According to DFT (PBEsol), ZrTa2AlC2 (space group P63mc) has an average DOS within approximately ±0.4 eV of the Fermi level of 0.292 states/eV per atom, an isotropic shear modulus μ (Hill approximation) of 142.3 GPa, a Hill-averaged Young's modulus of 344.6 GPa, a second-order elastic constant C11 of 393.0 GPa, a second-order elastic constant C12 of 91.42 GPa and a second-order elastic constant C13 of 122.8 GPa.

At the r²SCAN+rVV10 level, Zr3WSSe7 (space group Pm) shows an average DOS within approximately ±0.4 eV of the Fermi level of 0.360 states/eV per atom.

According to hybrid DFT (HSE06), MnPdNi2 (space group C2/m) (remark: doubtful: it relaxed to a cell whose proportions differ from the given one's by over 8%) has an average DOS within approximately ±0.4 eV of the Fermi level of 0.307 states/eV per atom, a spin polarisation near the Fermi level of -25.36 % and a max. atomic spin moment ms of 4.260 μ_B.

At the DFT (PBEsol) level, Hf5NbAu2 (space group P-4m2) shows an average DOS within approximately ±0.4 eV of the Fermi level of 0.809 states/eV per atom, an isotropic shear modulus μ (Hill approximation) of 76.67 GPa, a Hill-averaged Young's modulus of 196.6 GPa, a highest phonon frequency at q = 0 for the cell used in the calculation of 246.6 cm^-1, a Nb3Au–Hf3Au mixing energy (Pm-3n endmembers as reference) of -19.27 meV per atom and a VRH Poisson's ratio of 0.282.

At the SOGGA11 level, Mg2CdSc6In3 (space group C2/m) shows an average DOS within approximately ±0.4 eV of the Fermi level of 0.924 states/eV per atom.

According to DFT (PBEsol), Ba2Ga3Si (space group P6/mmm) has an average DOS within approximately ±0.4 eV of the Fermi level of 0.515 states/eV per atom, an isotropic shear modulus μ (Hill approximation) of 37.22 GPa, a Hill-averaged Young's modulus of 88.24 GPa, a highest phonon frequency at q = 0 for the cell used in the calculation of 315.9 cm^-1, a BaSi2–BaGa2 mixing energy (P-3m1 endmembers as reference) of -37.35 meV per atom and a VRH Poisson's ratio of 0.185.

At the r²SCAN+SOC level, Ta3AlC2 MAX phase shows an average DOS within approximately ±0.4 eV of the Fermi level of 0.171 states/eV per atom.

At the DFT-LDA level, AlB2 (space group P6/mmm) shows an average DOS within approximately ±0.4 eV of the Fermi level of 0.122 states/eV per atom, an isotropic shear modulus μ (Hill approximation) of 129.7 GPa, a Hill-averaged Young's modulus of 319.1 GPa, a second-order elastic constant C11 of 585.3 GPa, a second-order elastic constant C12 of 101.9 GPa and a second-order elastic constant C13 of 4.42 GPa. As measured, it has a Young's modulus of 412 GPa.